First-principles data

At the r2SCAN+rVV10 level, CoIn2Se4 (space group I-4) shows a net spin moment of 0.00 Bohr magnetons per atom.
At the r²SCAN level, NbFeIrGa (space group F-43m) shows a net spin moment of 0.00 Bohr magnetons per atom.
At the r2SCAN+U level, CrPO₄ (space group P-1) shows a net spin moment of 0.00 Bohr magnetons per atom.
At the r²SCAN level, GdScSi (space group I4/mmm) shows a net spin moment of 2.69 Bohr magnetons per atom.
According to r²SCAN, Sc6Sn2O (space group P-3m1) has a net spin moment of 0.54 Bohr magnetons per atom.
According to r2SCAN+U, Li₃Mn₂Cr₂O₈ (space group P-1) has a net spin moment of 0.47 Bohr magnetons per atom.
According to r²SCAN, Eu₄LuSn₃S₁₂ (space group Pmc2₁) has a net spin moment of 0.68 Bohr magnetons per atom.
At the r2SCAN+U level, CaNiGe₂O₆ (space group P2₁/c) shows a net spin moment of 0.00 Bohr magnetons per atom.
According to r²SCAN, Ti₂NbZn (space group P4/mmm) has a net spin moment of 0.00 Bohr magnetons per atom.
At the r²SCAN level, Ca₂PuIr₂ (space group Immm) shows a net spin moment of 0.00 Bohr magnetons per atom.
At the r2SCAN+U+rVV10 level, CoBr₂·2H₂O (space group C2/m) shows a net spin moment of 0.00 Bohr magnetons per atom.
At the r2SCAN+U level, LiCd₂CrF₈ (space group Cmmm) shows a net spin moment of 0.25 Bohr magnetons per atom.